Simulation summary

Calculations on an O atom (bonded to 1 Ga and 2 Zn; 2.81 Å from the defect) at an O vacancy holding two H (charge +2; as one H on metal and a hydroxyl; the missing O was bonded to 3 Ga; nearest metals Ga at 1.6 Å, Ga at 2.1 Å, Ga at 2.7 Å, Ga at 2.9 Å and In at 3.4 Å) in melt-quenched amorphous InGaZnO₄ (quench rate 3 K/ps) with r2SCAN (remark: not checked against measurements; a learned potential made the glass; includes a lasting rearrangement of the glass; without the cell's charged background, about 0.2 eV higher per unit of positive charge; with the core hole its sign may differ) yield an initial-state O 1s core-level binding energy shift relative to the O average in the defect-free film of -0.10 eV and an initial-state contribution to the O 1s binding energy shift, referenced to the same atom with no defect present of 0.17 eV.